First-principles data

We ran HISS on a Re atom occupying a Ga lattice site (Re_Ga) in monoclinic InGaZnO4 [P2/m] (with its cations ordered, net spin 1 μB at charge +3 and 2 μB at charge +2) (remark: such values missed their lab check) and found that its emission width at 0 K (electron capture at charge +3) is 0.55 eV.

We ran optB88-vdW//r²SCAN+rVV10 on the reaction C2H5O* + H2O → EtOH + OH* at a full inhibitor layer of ethanol (bound by EtOH → C2H5O* + ½ H2; 5.9 per nm²) on bare Mo(110) (1.54 nm² cell) (remark: r2SCAN+rVV10 missed its lab check on layers' densities and losses; a barrierless path may exist; includes a rearrangement of the surface; the reference surface relaxed to a lower form) and found that its activation barrier (from the adsorbed state) is 0.02 eV.

We ran RPBE//rev-vdW-DF2 on the reaction Ru(C6H6)* + O* → Ru* + cyclo[CH(O)CHCHCHCHCH]* on Ru(0001) (remark: the saddle is only one stage's, and another may be higher; the barrier may be too low, as DFT didn't follow the whole path; DFT didn't follow the whole path) and found that its activation barrier from the separately adsorbed reactants is 3.08 eV.

We ran ωB97M-V/SMD//B3LYP-D4 on the aqueous cleavage of the Ge-O bond of GeCl2(OH)-OGeH3 (a cluster model of GeO2) by HF with H3O⁺ (3 further explicit waters, etchant at 1 mol/L, its parts already together, associative path) (remark: this method missed its lab check) and found that its Gibbs energy barrier at 25 °C (largest rise from the reactants or any minimum reached first) is 39.9 kJ/mol and its log10 of the Eyring rate per bond in s⁻¹ (25 °C, 1 mol/L of preassociated etchant) is 5.8.

When a C atom (bonded to 3 H and C) of intact adsorbed EtOH on bare MgO (100) substrate (coverage 0.71 per nm²) is calculated with HSE06 ΔSCF on r²SCAN+rVV10 geometries, the core-level C 1s binding energy (from the vacuum level of the adsorbate-free surface, calibrated to one measured line) is 289.97 eV.

When a free-standing (100) film of 6 cation layers cut from antipolar orthorhombic (Pbca) HfO2 (indexed on a 10.0 × 5.2 × 5.0 Å cell, with 1 × (O replaced by 2 Cl) on each face per 26 Å² cell) is calculated with r²SCAN+rVV10 (remark: not checked against measurements), the surface energy (mean of both faces, relative to the crystal and free HCl and H2O at 0 K) is 1.37 J/m2, the energy relative to the bulk monoclinic (P21/c) phase and free HCl and H2O at 0 K is 399.8 meV per cation, the energy of the crystal that it was cut from relative to the bulk monoclinic (P21/c) phase is 24.0 meV per cation, the energy change from the bare film (per O replaced by 2 Cl, taking up HCl and giving off H2O, negative if favorable) is -1.636 eV, the magnitude of the difference between its faces' vacuum levels is 0.00 eV and the change in ionisation energy from the bare film (from the bulk band edge, mean of both faces) is 1.06 eV.

We ran DFT-r2SCAN on a free-standing [110] nanowire (d = 1.07 nm) of cubic RhSi [P213] (46 atoms per repeat, as Rh23Si23) and found that its share of the bulk's bonds lost in the ideal cut (bonds of up to 2.98 Å) is 24 % and its share of undercoordinated atoms in the ideal cut is 70 %.

When Ru interstitial at the Lomer dislocation in cubic Si [Fd-3m] (Burgers vector 1/2⟨110⟩, line along ⟨110⟩, glide plane (001), core structure: 5/7 ring, one defect per 15.4 Å of line) is calculated with DFT-r2SCAN (remark: this method missed its lab check; the crystal between the cell's cores is strongly sheared), the binding energy to the dislocation (positive if they attract, Fermi level 0.21 eV above the valence band) is 0.43 eV and the binding energy to the dislocation (positive if they attract, Fermi level 0.54 eV above the valence band) is 0.65 eV.

We ran transition-state theory on rev-vdW-DF2//r²SCAN+rVV10 on the reaction Ru(chd)(CO)3 → Ru(chd)(CO)2* + CO (Ru(chd)(CO)3 = tricarbonyl(1,3-cyclohexadiene)ruthenium) at a full inhibitor layer of bis(dimethylamino)dimethylsilane (bound by SiMe2(NMe2)2 + H* → SiC4H12N* + C2H7N; 0.7 per nm²) on methylated amorphous SiO2 (a model of SiOCH), with 2.8 Si-CH3 and 1.4 OH per nm² (1.45 nm² cell, gas at 10 Pa) (remark: not checked against measurements; a spectator ligand has slipped on or left its metal; from a constrained structure, not a true saddle; one patch of a glass that a learned potential made; the constraint may raise the top; the slab may have a lower form; the true top may be higher; with estimated vibrations) and found that its log10 of the net rate per site in s⁻¹, ignoring competing reactions (150 °C) is -25.2, its log10 of the net rate per site in s⁻¹, ignoring competing reactions (250 °C) is -20.6 and its log10 of the net rate per site in s⁻¹, ignoring competing reactions (350 °C) is -17.5.

When gaseous iPr-amd (name: the neutral radical of the N,N'-diisopropylacetamidinato ligand) is calculated with ωB97M-V//ωB97X-D3(BJ), the N 2p share of the orbital emptied by vertical ionization is 83 %, the C 2p share of the orbital emptied by vertical ionization is 11 % and the root-mean-square radius of the orbital emptied by vertical ionization is 1.9 Å.

When the reaction Ni(Me-amd)* → Ni* + Me-amd* on Si-terminated NiSi2(111) (Me-amd: N,N'-dimethylacetamidinate) is calculated with rev-vdW-DF2 (remark: this method puts whole depositions too far uphill), the reaction energy (each species adsorbed separately) is 0.41 eV.

When the reaction [C6H6N]* + HfCl4 → Cl* + [C6H6N]HfCl3 at a full inhibitor layer of aniline (bound by aniline → C6H6N* + H*; 4.5 per nm²), less one molecule per cell, on bare C54-TiSi2(001) slab (1.57 nm² cell, gas at 10 Pa) is calculated with transition-state theory on r²SCAN+rVV10 (remark: not checked against measurements; from a constrained structure, not a true saddle; the products lie above the transition state; the slab has a lower form; with estimated vibrations), the log10 of the net rate per site in s⁻¹, ignoring competing reactions (150 °C) is -0.5, the log10 of the net rate per site in s⁻¹, ignoring competing reactions (250 °C) is 0.2 and the log10 of the net rate per site in s⁻¹, ignoring competing reactions (350 °C) is 0.2.

When the aqueous cleavage of the Si-O bond of Si(CH3)-O at a corner of the cage Si4O6, whose other corners bear H (a cluster model of a low-k organosilicate) by OH⁻ (3 further explicit waters, etchant at 1 mol/L, an alternative to the lowest path found, direct path with no adduct) is calculated with LC-ωPBE-D3(BJ)/SMD//B3LYP-D4 (remark: this method missed its lab check), the Gibbs energy barrier at 25 °C (largest rise from the reactants or any minimum reached first) is 71.8 kJ/mol.

We ran LAK on r²SCAN geometries on an In atom (neighbours O at 2.17, 2.23, 2.23, 2.25, 2.28 and 2.31 Å; nearest metal Zn at 2.89 Å; 4.71 Å from the defect) at an O vacancy (charge +1; the missing O was bonded to 1 In and 3 Zn; nearest metals In at 1.9 Å, Zn at 2.2 Å, Zn at 2.5 Å, Zn at 2.5 Å and In at 3.3 Å) in amorphous oxide of In and Zn in the atomic ratio 1:3 (remark: not checked against measurements; a learned potential made the glass; it may ionize in a larger cell; the isotropic part lacks core polarization; this form is never the stable one in HSE06) and found that its isotropic ¹¹⁵In hyperfine coupling is 225 MHz, its principal ¹¹⁵In hyperfine value (smallest in size) is 224 MHz, its principal ¹¹⁵In hyperfine value (middle in size) is 224 MHz and its principal ¹¹⁵In hyperfine value (largest in size) is 227 MHz.

We ran r²SCAN+rVV10 on the removal of one surface atom as CuCl(g) on Cl-covered Cu(110) at a coverage of 11.2 Cl atoms/nm², starting from the clean surface (0.72 nm² cell) (remark: not checked against measurements; a rebuilt layer, which a real surface needn't reach; an upper bound) and found that its removal energy (at the easiest site found, with any ligands taken from the surface) is 2.92 eV.

When O on Se's site in free-standing monolayer GeSe (puckered) is calculated with DFT-HSE06 (remark: such sites, shapes and spins missed their lab check), the net spin moment (charge +2) is 0.0 μB, the distance from the O atom to its nearest neighbour, Ge (charge +2) is 1.87 Å, the Bader charge of the O atom (charge +2) is -1.31 e, the net spin moment (charge 0) is 0.0 μB, the distance from the O atom to its nearest neighbour, Ge (charge 0) is 1.94 Å and the Bader charge of the O atom (charge 0) is -1.32 e.

When the Al-terminated NiAl(100) slab with one P atom substituted for Al in its uppermost atomic plane is calculated with RPBE on rescaled rev-vdW-DF2 geometries (remark: the same calculation in rev-vdW-DF2 missed its lab check on pure metals; metastable, as the impurity lies lower away from the site; reference state: run without spin, though it may be magnetic), the segregation energy (from the like site 5.7 Å deep, negative if this site is favored) is -1.28 eV.

We ran rev-vdW-DF2 on formation of cyclo[C(CH3)CH2CH2CH2CH]* and H* from cyclo[C(CH3)CH2CH2CH2CH2]* on the Rh(211) facet and found that its C-H distance in the transition state (breaking bond) is 1.44 Å, its magnitude of the transition state's imaginary frequency (rigid slab) is 491 cm-1, its net Bader charge on the adsorbate in the transition state is 0.01 e and its zero-point correction to the forward barrier is -0.07 eV.

We ran r²SCAN + T-matrix on an As atom occupying a Si lattice site (As_Si) in 3C-SiC (charge +1) (remark: not checked against measurements; the defect's scattering is probably a little low; a weak resonance can come from the cell's size) and found that its resonant phonon-scattering frequency is 6.5 THz.

We ran r²SCAN on HSE06 geometries on the O–O complex (O_i–O_i) in α-Al2O3 (charge +2, spin 1, about C1 symmetry, nucleus: O with 1 O at 1.38 Å and 2 Al at 1.83 to 1.87 Å, 3.19 Å from the atom with the most spin) (remark: in a test radical the isotropic part was over 25% off the all-electron value) and found that its isotropic ¹⁷O hyperfine coupling a is -4.57 MHz and its axial ¹⁷O hyperfine coupling b (A∥ = a + 2b) is -8.62 MHz.

We ran B2GP-PLYP-D3(BJ)//ωB97X-D3(BJ) on the gas-phase dissociation Al(EtCp)Me2 → AlMe2 + EtCp (remark: not checked against measurements) and found that its bond dissociation energy at 0 K is 3.35 eV.

When the aqueous reaction H3PO4 + Ti(OH)3(OSi(OH)3) → Si(OH)3(OP(O)(OH)2) + Ti(OH)4 (undissociated molecules at 1 mol/L in pure water, no explicit solvent) is calculated with ωB97M-V/C-PCM//B3LYP-D4 (remark: checked against only a few measurements), the Gibbs energy of reaction at 25 °C is 8.1 kJ/mol.

We ran PBE0-D3(BJ) on the gas-phase reaction CH3CHCCCH2 → CH3CCCCH + H2 and found that its magnitude of the transition state's imaginary frequency is 1280 cm-1, its shortest C-H distance in the transition state (breaking bond) is 1.542 Å, its longest C-H distance in the transition state (breaking bond) is 1.568 Å and its H-H distance in the transition state (forming bond) is 0.965 Å.

When the gas-phase reaction Al(CH3)ClF → AlCl + CH3F is calculated with transition-state theory on ωB97M(2)//PBE0-D3(BJ) with Lindemann falloff (remark: the same calculation in ωB97M-V missed its lab check on main-group rates; the program warned about an electronic state), the log10 of the rate constant in s⁻¹ (300 °C, in 100 Pa of N2) is -26.7.

When antisite O on the N sublattice (O_N) in sinoite (Si2N2O) (charge -2, spin 1/2, about C1 symmetry, nucleus: O with 2 Si at 1.61 to 1.71 Å, 3.65 Å from the atom with the most spin) is calculated with DFT-HSE06 (remark: this charge is never the stable one), the net p spin on the atom (in its PAW sphere) is 0.010 electrons.

When gaseous Si(OMe)3 (name: trimethoxosilicon) is calculated with ωB97M-V without VV10//ωB97X-D3(BJ) (remark: not checked against measurements), the mean static electronic polarizability is 12.0 Å³.

When the gas-phase reaction SiCl3(OiPr) → SiCl2(OiPr) + Cl is calculated with ωB97M-V//PBE0-D3(BJ), the bond dissociation enthalpy at 298 K is 477.8 kJ/mol, the Gibbs energy of reaction at 298 K and 1 bar is 433 kJ/mol, the Gibbs energy of reaction at 500 K and 1 bar is 403 kJ/mol and the Gibbs energy of reaction at 700 K and 1 bar is 372 kJ/mol.

We ran r²SCAN+rVV10 on pivalic acid adsorbed on amorphous Si3N4 with surface densities of 4.3 NH2 and 4.3 NH per nm² (1.16 nm² cell) (remark: one patch of a glass that a learned potential made; the slab has a lower form) and found that its shortest distance from the molecule's H to the surface's N is 1.59 Å, its shortest distance from the molecule's O to the surface's H is 1.98 Å, its elongation of the molecule's most stretched O-H bond on adsorption is 8 % and its net Bader charge of the adsorbed molecule is -0.09 e.

We ran rev-vdW-DF2 on the δ-Ni2Si(100) slab in which one Si atom 0.6 Å below the Ni-terminated surface is replaced by Ta (axes b < a < c) (remark: this method missed its lab check on pure metals; the clean slab may be magnetic) and found that its substitution energy (Ta taken from solid Ta, Si returned to solid Si) is 1.64 eV.

When the reaction Al(acac)(CH3)2* → Al(CH3)2* + acac* on Al-terminated θ-CuAl2(001) (acac: acetylacetonate) is calculated with optB88-vdW//rev-vdW-DF2 (remark: the same calculation in rev-vdW-DF2 missed its lab check), the activation barrier from the adsorbed reactant is 0.96 eV and the energy of the transition state relative to the gas-phase reactant is -1.18 eV.

When an O atom (bonded to 2 In and 2 Ga; 3.72 Å from the defect) at interstitial H (charge +1; as a hydroxyl; nearest metals Ga at 2.4 Å, In at 2.6 Å, Ga at 2.9 Å, In at 3.0 Å and In at 3.2 Å) in amorphous oxide of In and Ga in the atomic ratio 1:1 is calculated with DFT-r2SCAN (remark: such values missed their lab check; a learned potential made the glass; the sign means little, as η is near 1), the quadrupole coupling C_Q of ¹⁷O is 2.68 MHz and the field-gradient asymmetry η is 0.99.

When a Zn atom (neighbours O at 1.95, 1.99, 2.01 and 2.19 Å; nearest metal Zn at 2.77 Å; 2.56 Å from the defect) at an O vacancy (charge +2; the missing O was bonded to 2 In, 1 Ga and 1 Zn; nearest metals Ga at 2.0 Å, In at 2.1 Å, In at 2.5 Å, Zn at 2.6 Å and Zn at 3.2 Å) in amorphous oxide with a metal composition of In:Ga:Zn = 4:2:3 is calculated with HSE06 on r²SCAN geometries (remark: such values missed their lab check; a learned potential made the glass), the quadrupole coupling C_Q of ⁶⁷Zn is 32.8 MHz and the field-gradient asymmetry η is 0.56.